First-principles data

At the ωB97M-V/SMD//B3LYP-D4 with no outer waters level, aqueous [Ru(OH)4(H2O)2]⁻ (octahedral, doublet) shows a lowest Ru–hydroxide bond order (Wiberg) of 0.47, a highest WBI among the Ru–OH bonds of 0.62 and a Wiberg bond index between ruthenium and the aqua ligand of 0.22.